DFT results

Hf2Fe2Ir4CoNi3Ga4 (No. 42) by BEEF-vdW (remark: doubtful: it includes the strain energy of another functional's geometry) -> enthalpy of mixing ΔH_mix from the P-4m2 end members HfFeIr2Co2Ga2 and HfFeIr2Ni2Ga2 -0.565 meV atom⁻¹